According to r2SCAN, a (110)-oriented surface of SrAg3Ga2 in C2/m (4.1 Å film) has a mean density of states in a window of roughly ±0.2 eV centred on EF of 0.559 states/eV per atom.
At the optPBE-vdW level, tin ditelluride in P-3m1 shows a mean density of states in a window of roughly ±0.2 eV centred on EF of 0.626 states/eV per atom and a ⟨vF⟩ of 8.241 10⁵ m/s.
At the HSE06 level, a (001)-oriented surface of Ta8Pt in Fmmm (20.5 Å film) shows a mean density of states in a window of roughly ±0.2 eV centred on EF of 0.696 states/eV per atom.
According to rev-vdW-DF2, a (11-20)-oriented surface of SrCu3 in R-3m (6.2 Å film) has a mean density of states in a window of roughly ±0.2 eV centred on EF of 0.390 states/eV per atom.
At the r2SCAN level, the (110) surface of Hf5NbRh4 in P4/mmm (7.0 Å film) (remark: doubtful) shows a mean density of states in a window of roughly ±0.2 eV centred on EF of 0.861 states/eV per atom.
According to BEEF-vdW, Ru2CoNiGe4 in Cm has a mean density of states in a window of roughly ±0.2 eV centred on EF of 0.488 states/eV per atom.
According to r2SCAN, a (001)-oriented surface of NiCu6 in C2/m (22.5 Å film) has a mean density of states in a window of roughly ±0.2 eV centred on EF of 0.395 states/eV per atom.
According to r2SCAN, a (001)-oriented film of Y2CoAl4Ge2 (about 10 Å thick (on the ordered crystal's own axes)) (remark: doubtful) has a mean density of states in a window of roughly ±0.2 eV centred on EF of 0.583 states/eV per atom.
At the AM05 level, a (10-11)-oriented surface of Cu7In6 in R-3m (4.4 Å film) shows a mean density of states in a window of roughly ±0.2 eV centred on EF of 0.474 states/eV per atom.
According to HSE06, a (100)-oriented surface of ZrTiSn in I4/mmm (7.9 Å film) has a mean density of states in a window of roughly ±0.2 eV centred on EF of 0.609 states/eV per atom and a spin polarization near EF of 4.94 %.
According to LDA, a (10-10)-oriented film of Sr2CaAg6 (about 7 Å thick ({11-20} on the underlying hexagonal axes), with Au for the outermost Ag) has a mean density of states in a window of roughly ±0.2 eV centred on EF of 0.311 states/eV per atom.
According to HSE06, a (10-10)-oriented surface of Mg3RhPt2In3 in P-62m (13.3 Å film) has a mean density of states in a window of roughly ±0.2 eV centred on EF of 0.385 states/eV per atom.